Simulation summary

We ran HSE06+rVV10 on r²SCAN+rVV10 geometries on Li single atom on a free-standing 1H-WS2 monolayer with a single O-for-S substitution in the top S layer (remark: the same calculation in r2SCAN+rVV10 missed its lab check) and found that its E_bind at the most favourable binding site, free-atom reference, positive when bound is 1.81 eV, its relative energy of the permeation transition state (reference: isolated atom) is 3.41 eV, its energy relative to an adatom on the pristine sheet at its deepest site is -0.39 eV and its transition-state energy of through-layer migration, adatom on the pristine layer as reference is 4.84 eV.
When an O atom (in C4H12HfO4; bonded to C and Hf; one of 2 alike) of reacted Hf(OMe)4 (turned into C4H12FHfO4 (with F from the slab, on Si)) on β-Si3N4(0001) with 6.0 F and 6.0 NH per nm² (surface concentration Γ = 0.67 nm⁻²) is calculated with HSE06 ΔSCF on r²SCAN+rVV10 geometries (remark: its lab check passed, but had no case like this; other products may be lower), the O 1s XPS binding energy referred to the vacuum level of the surface before adsorption and calibrated to a single measured peak is 536.17 eV.
When N_i in zinc-blende AlP (space group F-43m, cubic) is calculated with hybrid DFT (HSE06) (remark: a lower state may be missing; this method missed its lab check on levels), the PL FWHM (300 K, hole capture, initial charge -1) is 0.48 eV.
We ran ωB97M-V//PBE0-D3(BJ) on gaseous ReCp(CO)2(thf) (thf: tetrahydrofuran) and found that its ground-state spin multiplicity is 1.
When Cu_4/AlN(10-10) (clean surface) (lowest-energy structure found, unreacted with the surface) is calculated with HSE06+D3(BJ)//r²SCAN+rVV10 (remark: the same calculation in r2SCAN+rVV10 missed its lab check; the flat form isn't level), the energy gain per atom on clustering of isolated adatoms (positive if clustering is favourable) is 0.59 eV, the Eb/n relative to isolated gas-phase atoms (positive = bound) is 2.77 eV and the ΔE of fission into supported clusters of size 2 and 2 is 0.56 eV.
We ran PBEsol at r²SCAN's lattice on the H_i–Ge_Ga complex in beta-Ga2O3 (space group C2/m, monoclinic) (charge 0, at a 4-fold site of Ga, C1 symmetry, local vibrational mode: the highest of 3, mainly a stretch of Ge-H) and found that its harm. freq. is 1891 1/cm.
When polar orthorhombic (Pca21) HfO2 ((011) film at -1% biaxial strain, lowest unconstrained path found for polarization reversal in 32 formula units) is calculated with r²SCAN+rVV10, the transition-state volume per cation is 33.19 Å^3 and the calculated band gap Eg (at the transition state) is 5.05 eV.
When a surface Ru atom (bonded to 6 Al and 4 Ru, and to 2 Cl of the adsorbate; 0.2 Å above the adsorbate-free surface's top heavy atom) beside reacted SnCl4 (split into Cl2Sn (on Ru) and 2 × Cl (on Al and Ru)) on clean (110)-oriented RuAl surface (surface concentration Γ = 1.00 nm⁻²) is calculated with r²SCAN on r²SCAN+rVV10 geometries (remark: other products may be lower), the Q_Bader of Ru (ground state) is -1.17 e and the Bader charge of Ru with the core hole (hole charge included) is -1.09 e.
When the reaction Rh(MeCp)(chd)* + O* → Rh(MeCp)* + cyclo[CH(O)CHCH2CH2CHCH]* on Rh(211) (chd: 1,3-cyclohexadiene) is calculated with harmonic transition-state theory on RPBE//rev-vdW-DF2 (remark: the barrier may be too low, as DFT didn't follow the whole path; a lower minimum lies just before the saddle; DFT didn't follow the whole path), the 200 °C forward rate constant per site at unit coverages, log10(k/s⁻¹) is -4.3, the 300 °C forward rate constant per site at unit coverages, log10(k/s⁻¹) is -1.3 and the 400 °C forward rate constant per site at unit coverages, log10(k/s⁻¹) is 0.8.
When *CNH → *CN + *H on NiSi2(111) (Si-terminated) is calculated with harmonic transition-state theory on rev-vdW-DF2 (remark: this method missed its lab check on barriers), the log₁₀ of the forward rate constant kf (s⁻¹) at 200 °C is 8.3, the log₁₀ of the forward rate constant kf (s⁻¹) at 300 °C is 9.3, the log₁₀ of the forward rate constant kf (s⁻¹) at 400 °C is 10.0 and the 300 °C reverse rate constant per site at unit coverages, log10(k/s⁻¹) is 4.2.
We ran ωB97M-V/SMD//B3LYP-D4 on the Ge-O bond-breaking step for Ge (cluster model Ge(GeH3)3-OH) reacting with H3PO4 in water (associative pathway, 3 additional explicit waters, etchant concentration 1 mol/L) (remark: this method missed its lab check) and found that its reactant complex (RC) electronic energy relative to infinitely separated reactants is -57.1 kJ mol⁻¹, its electronic energy of the adduct intermediate relative to the separated reactants is -44.8 kJ mol⁻¹, its Eel(TS2, Ge–O cleavage) − Eel(separated reactants) is -31.6 kJ mol⁻¹ and its electronic energy of the exit-channel complex relative to the separated-reactant asymptote is -71.5 kJ mol⁻¹.
We ran r²SCAN+rVV10 on rescaled rev-vdW-DF2 geometries on B in place of one Ni atom 3.8 Å below the Ni-terminated δ-Ni2Si(100) surface (axes b < a < c, B relaxes off the site) (remark: the same calculation in rev-vdW-DF2 missed its lab check on pure metals; the clean slab may be magnetic) and found that its substitution energy of B for Ni (B referenced to gas-phase BH3 minus 3/2 H2, Ni to ferromagnetic bulk Ni) is 0.19 eV.
When interstitial Al diffusion in MgO (magnesium oxide) (space group Fm-3m, cubic) (path: the lowest for long-range travel, charge +3) is calculated with DFT (r2SCAN) (remark: not checked against measurements), the ΔP_min, lowest principal value of the transition-state elastic dipole tensor less the orientational average of the ground-state one (P > 0 for expansion) is -1.8 eV, the ΔP2 (ΔP1 ≤ ΔP2 ≤ ΔP3), principal values of the saddle-point elastic dipole minus the orientation-averaged ground-state dipole, positive = expansive is 1.2 eV and the largest eigenvalue of ΔPij = Pij(saddle) − ⟨Pij(ground state)⟩ averaged over orientations (positive for lattice expansion) is 1.2 eV.
We ran r²SCAN+rVV10 on the reaction Hf-O + H2O → Hf-OH + H-O of one molecule with one Hf-O bond in non-crystalline HfSiO4 (at one 1.98 Å bond picked as typical, with the attacked Hf bonded to 6 O, and the leaving O to 1 Si and 1 Hf at an angle of 134° to the bond, at the transition state) (remark: a learned potential made the glass; other bonds change too; the attacked bond doesn't fully break) and found that its imaginary frequency (rest of the glass fixed) is 214 1/cm, its Hf···O separation of the attacked centre and the leaving atom is 2.15 angstrom, its d(Hf–O) between the attacked atom and the O from the molecule is 2.15 angstrom, its separation between the incoming molecule's O and the transferred H is 2.08 angstrom and its O···H distance (leaving atom to transferred atom) is 0.97 angstrom.
When Zn_i in α-Ge (lowest formation energy configuration for each q) is calculated with DFT (r2SCAN), the diagonal component of the isotropic elastic dipole tensor, P11 = P22 = P33 (charge state +1, EF at VBM, positive for lattice expansion) is 8.0 eV.
We ran harmonic transition-state theory on RPBE//rev-vdW-DF2 on the reaction SiClF3* → SiF3* + Cl* on Si-terminated C49-TiSi2(021) (axes a < c < b) (remark: the saddle is mainly another motion than the bond's breaking) and found that its 300 °C reverse rate constant per site at unit coverages, log10(k/s⁻¹) is 0.5 and its log10 of the reactive sticking coefficient at 300 °C is -11.6.
We ran LC-ωPBE-D3(BJ)/SMD//B3LYP-D4 on low-k OSG hydrolysis in water with H3PO4 assisting (cluster Si(CH3)(OH)2-OSiH3, Si-O bond broken) (associative pathway, 3 additional explicit waters, etchant concentration 1 mol/L) (remark: this method missed its lab check) and found that its activation free energy at 25 °C (largest rise from the reactants or any earlier minimum) is 91.1 kJ mol⁻¹ and its log10 of the reaction rate per bond in 1/s from the Eyring equation at 25 °C with 1 M etchant is -3.2.
When a Ga atom (bonded to 4 O; 3.46 Å from the defect) at an O vacancy (charge 0; the missing O was bonded to 1 In and 3 Zn; nearest metals Zn at 1.7 Å, Zn at 1.9 Å, In at 2.0 Å, Zn at 2.5 Å and Ga at 3.5 Å) in amorphous InGaZnO4 (a-InGaZnO4) is calculated with HSE06 on r²SCAN geometries (remark: such values missed their lab check; a learned potential made the glass; it may ionize in a larger cell), the C_Q(⁷¹Ga) is 20.5 MHz.
When the reaction Ir(CH2CHCH2)3* + O* → Ir(CH2CHCH2)2(CH2CHCH)* + OH* on Ir(111) is calculated with rev-vdW-DF2 (remark: this method missed its lab check), the E_act vs. separately adsorbed reactants is 0.85 eV.
When TaN (tantalum nitride) (space group P-6m2, hexagonal) (WC structure, uniaxial tensile stress along [0001] superimposed on a constant 8 GPa hydrostatic pressure, stress and strain measured from the pressurized state) is calculated with DFT (r2SCAN) (remark: not checked against measurements; in r2SCAN an instability sets in before the peak), the theoretical tensile strength, taken at the first true-stress peak is 131.7 GPa and the engineering strain corresponding to the ideal tensile strength is 32.5 %.
When a Si atom (bonded to 4 Si at 2.34 to 2.35 Å; 2.6 Å from the defect's centre; 6.5 Å into the Si0.75Ge0.25 from the interface) at interstitial H (charge -1; 8.5 Å into the Si0.75Ge0.25 from the interface) in a stack of SiO2/strained-Si0.75Ge0.25(110) (in-plane lattice constant of Si) is calculated with r²SCAN ΔSCF on HSE06 geometries (remark: atoms' shifts narrowly missed their lab check; one small model of the interface; the frozen core made Si's shifts 12% too large in test molecules), the ΔEB(Si 2p) relative to the same atom in the defect-free system is -0.57 eV.
When the reaction Si-H + HCl → Si-Cl + H2 of one molecule with one Si-H bond in hydrogenated a-SiCN containing 39 atom % H (Si36N22C28H54 supercell) (one 1.5 Å bond chosen for a low-energy saddle point, first coordination shell 1 H + 2 N + 1 C around the attacked Si and 1 Si around the leaving H) is calculated with rev-vdW-DF2 on r²SCAN+rVV10 geometries (remark: barely checked against measurements; the glass is a bond-switching model; probably about 0.2 eV too low, to judge by coupled cluster on molecules), the transition state energy ETS (referenced to the free gas and pristine glass) is 0.51 eV and the ΔE‡ relative to the molecule's lowest minimum beside the bond is 0.15 eV.
We ran scalar-relativistic ωB97M-V on an isolated pair of neutral Mg and Te atoms (lowest electronic state found, classical scattering by the repulsive part of the potential, by centre-of-mass energy) (remark: not checked against measurements) and found that its σm at 100 eV is 3.83 Å², its σm at 300 eV is 2.29 Å² and its σm at 1000 eV is 1.16 Å².
We ran PBE0-D3(BJ)//ωB97X-D3(BJ) on the BrF2 + F channel of gas-phase BrF3 dissociation (remark: not checked against measurements) and found that its energy required to break the bond at T = 0 K is 2.25 eV.